sodium lithium iron oxide Na8Li6Fe2O9 in P1, no. 1; PBE+U; total magnetic moment per atom 0.3 μB/atom
Ru-Co-Cu compound RuCo4Cu in C2/m, no. 12, uniaxial strain ∥ [100]: +2.4%, transverse dimensions constant; DFT-PBE; total magnetic moment per atom 1.1 μB/atom
FeCuSeTe in R3m, no. 160; DFT-PBEsol; total magnetic moment per atom 0.7 μB/atom
nickel aluminum oxide NiAl3O6 in Pc, no. 7; DFT (r2SCAN); total magnetic moment per atom 0.1 μB/atom